Calculated properties

1. (100) SrRh2Al2 surface [P4/nmm], 4.3 Å thick film: r2SCAN calculated band gap Eg 0.00 eV
2. Fe3Pt2Pd, thin (101)-oriented layer, t_film ≈ 10 Å, surface ∥ parent {301}_tet, Co replacing the outermost Pt: HSE06 calculated band gap Eg 0.00 eV
3. (110) Cs2NaScH6 surface [Fm-3m], 6.3 Å thick film: HSE06 calculated band gap Eg 4.15 eV
4. LuVO3 [Pnma], (001) surface, 10.3 Å film: PBEsol calculated band gap Eg 0.00 eV